Simulation summary

crystal	system	method	remark	result
the reaction AlH(acac)* → Al(acac)* + H* on Ru(0001)	acac: acetylacetonate	optB88-vdW//rev-vdW-DF2	the same calculation in rev-vdW-DF2 missed its lab check	transition-state energy relative to the adsorbed reactant 0.10 eV
CH₄* → CH₃* + H* on Mo(110) at a CH₃ precoverage of 5.3 nm⁻²	slab cell with a surface area of 1.12 nm²	optB88-vdW//rev-vdW-DF2	the same calculation in rev-vdW-DF2 missed its lab check on clean surfaces' barriers; the barrier may be too high, as the path starts above the reactants' lowest state	transition-state energy relative to the adsorbed reactant 1.04 eV; Ea of the reverse step, with the products adsorbed apart as the reference 0.99 eV; transition-state energy referenced to the vapor-phase reactant 0.87 eV; change in transition-state energy from the clean surface, with both energies relative to the gas 0.22 eV